Calculations on SrHg3 (space group P63/mmc) (r2SCAN structure) with LAK + Boltzmann transport with a constant relaxation time (remark: the same calculation in r2SCAN missed its lab check on Hall coefficients for a constant mean free path; a component's sign depends on the scattering that is assumed) yield an initial slope dρ_H/dB of the ordinary Hall resistivity for B ∥ a at 295 K (negative if electron-like) of -2.66 ×10⁻¹⁰ m³/C, an ordinary part of the weak-field Hall coefficient at 295 K for H//c (RH < 0 if electron-like) of 0.629 ×10⁻¹⁰ m³/C and an ordinary Hall coefficient R0 in the weak-field limit at 295 K, averaged over directions (negative for electron-like carriers) of -1.56 ×10⁻¹⁰ m³/C.